Calculated properties

r2SCAN+rVV10 predicts that the reaction Ru(tmm)(CO)3 → C7H5O3Ru* + H* (by C-H scission, on the surface's metal atoms; Ru(tmm)(CO)3 = tricarbonyl(trimethylenemethane)ruthenium) on Ru(0001)-(2×2)-O (0.25 ML, hcp sites) (surface cell area 1.01 nm²) has a dTS(C–H) of the bond cleaved in the reaction of 1.64 Å, a lower bound for the imaginary normal-mode frequency of the first-order saddle point of 907 1/cm and a ZPE(TS) − ZPE(separated reactants) of -0.23 eV.

r2SCAN+rVV10//rev-vdW-DF2 gives HCOOH adsorbed on Mo(110) already carrying 5.3 Cl adatoms per square nanometre (supercell area of 1.12 nm²) (remark: the same calculation in rev-vdW-DF2 missed its lab check on clean surfaces; the layer rearranges into a higher form than its reference, and a lower one may exist) a binding energy to the surface (negative if bound) of -1.22 eV and an adsorption energy relative to that on the clean surface (positive = destabilized) of 0.71 eV.

PBEsol predicts that Au solute substituting for Rh at the edge dislocation with Burgers vector 1/2⟨110⟩ in Rh [Fm-3m, No. 225] (dislocation with b = 1/2⟨110⟩ lying along ⟨112⟩ in the (111) slip plane, defect–image distance 9.3 Å along the line) has a nearest-neighbor distance of Au in the bulk of 2.71 Å and a Löwdin charge of Au in the bulk of 0.51 e.

HSE06 predicts that ScCoB4 [Pbam, No. 55] (geometry optimized at the r²SCAN level, axis convention c < a < b) has a ρ₀λ product along a (constant mean free path approximation) of 15.8 ×10⁻¹⁶ Ω m², a ρλ along the b axis at constant λ of 18.1 ×10⁻¹⁶ Ω m², a ρλ along the c axis at constant λ of 19.2 ×10⁻¹⁶ Ω m² and a ρ×λ figure of merit (constant mean free path, from the isotropic average of the conductivity tensor) of 17.6 ×10⁻¹⁶ Ω m².